First-principles data

| formula | case | functional | remark | A_iso(27Al) of the atom with the highest spin population, q = +1 [MHz] |
|---|---|---|---|---|
| oxygen vacancy near the interface between amorphous Al₂O₃ and ZnO(11-20) | within a-Al₂O₃, 5.3 Å beyond interface 1, first shell of 3 Al | HSE06 | one site in one model; this method missed its lab check | 530.9 |